Computed values

Crystal & Symmetry & System & Method & Remark & Result \\
\hline
eulytine (Bi4Si3O12) & - & Mg on the Bi site (MgBi), 1 of 8 replaced & LDA & doubtful: the moment doesn't fit the electron count, so bands are partly filled on this k-mesh & total spin moment per cell 0.802 Bohr magnetons; largest local spin magnetic moment μ_spin 0.038 Bohr magnetons \\
monoclinic GeSi3 & Pm & neutral Si vacancy defect (VSi) (site 11 of 12), periodic cell with 32 atoms & r²SCAN & doubtful & total spin moment per cell 0.274 Bohr magnetons; largest local spin magnetic moment μ_spin 0.036 Bohr magnetons \\
TlCuMnSe2 & I-4m2 & neutral Se vacancy, 25-atom cell & r2SCAN+rVV10 & not the ground state & total spin moment per cell 25 Bohr magnetons; largest local spin magnetic moment μ_spin 4.455 Bohr magnetons \\
tetragonal BeCd4Te5 & I-4 & Tl on the Cd site (TlCd), 1 of 12 replaced & r²SCAN & - & total spin moment per cell 0.998 Bohr magnetons; largest local spin magnetic moment μ_spin 0.163 Bohr magnetons \\
cubic Zn4P6N12Se & I-43m & neutral N vacancy defect (VN), periodic cell with 46 atoms & r2SCAN+D3(BJ)-ATM & - & total spin moment per cell 1 Bohr magnetons; largest local spin magnetic moment μ_spin 0.119 Bohr magnetons \\
CsMnCl3 & Pm-3m & neutral Mn vacancy, 40-atom cell & PBEsol & - & total spin moment per cell 3 Bohr magnetons; largest local spin magnetic moment μ_spin 4.341 Bohr magnetons \\
orthorhombic Y2SSe2 & Cmcm & neutral S vacancy defect (VS), periodic cell with 30 atoms & r2SCAN+D3(BJ) & doubtful: the moment doesn't fit the electron count, so bands are partly filled on this k-mesh & total spin moment per cell 0.889 Bohr magnetons; largest local spin magnetic moment μ_spin 0.051 Bohr magnetons \\
BaIrSbO6 & P312 & neutral O vacancy, 27-atom cell & BLYP & - & total spin moment per cell 4 Bohr magnetons; largest local spin magnetic moment μ_spin 0.944 Bohr magnetons \\
trigonal Zn4STe3 & P3m1 & Au on the Zn site (AuZn) (site 4 of 4), 1 of 16 replaced & r²SCAN & doubtful: the moment doesn't fit the electron count, so bands are partly filled on this k-mesh & total spin moment per cell 0.556 Bohr magnetons; largest local spin magnetic moment μ_spin 0.087 Bohr magnetons \\
BaLaAuTe3 & Cmcm & neutral La-on-Au antisite, 36-atom cell & LC-ωPBE & - & total spin moment per cell 2 Bohr magnetons; largest local spin magnetic moment μ_spin 0.603 Bohr magnetons \\
rhombohedral Ca2LaTaO6 & R-3 & Mo on the Ta site (MoTa), 1 of 7 replaced & r²SCAN & - & total spin moment per cell 1 Bohr magnetons; largest local spin magnetic moment μ_spin 0.578 Bohr magnetons \\
hexagonal BaNiO3 & P6_3mc & Nb on the Ni site (NbNi), 1 of 6 replaced & r²SCAN & - & total spin moment per cell 0.999 Bohr magnetons; largest local spin magnetic moment μ_spin 0.830 Bohr magnetons \\
monoclinic La2SiO5 & - & B on the Si site (BSi), 1 of 4 replaced & vdW-DF-C09 & - & total spin moment per cell 1 Bohr magnetons; largest local spin magnetic moment μ_spin 0.579 Bohr magnetons \\
trigonal Cs2NaMnH6 & P-3m1 & neutral Na vacancy defect (VNa), periodic cell with 60 atoms & HSE06 & - & total spin moment per cell 13 Bohr magnetons \\
monoclinic V2Sn2SSe7 & Cm & P on the Se site (P_Se) (site 5 of 7), 7.14% P doping & HSE06+D3(BJ) & - & total spin moment per cell 3.619 Bohr magnetons; largest local spin magnetic moment μ_spin 1.500 Bohr magnetons \\
Ba2Nb2O7 & P21 & Sc substituting for Ba (12-fold site), 1 in 8 & PBEsol & doubtful: it relaxed to a cell whose proportions differ from the given one's by over 8% & total spin moment per cell 0.333 Bohr magnetons; largest local spin magnetic moment μ_spin 0.038 Bohr magnetons \\